Computed values

Crystal & Symmetry & Method & Average volume per atom [Å^3/atom] \\
\hline
Mo₂Pd₃ & Cmcm, orthorhombic & r2SCAN meta-GGA & 15.0 \\